Simulation summary

MACE-MPA-0 (machine-learned potential) predicts that ordered Sn$_{0.25}$Ge$_{0.5}$Si$_{0.25}$O$_2$ (C2, monoclinic) (remark: doubtful: the cell and its end members may not have kept one structure) has an energy of mixing from Ge3SiO8 and Sn3SiO8 in the C2 structure of 25.6 meV/atom.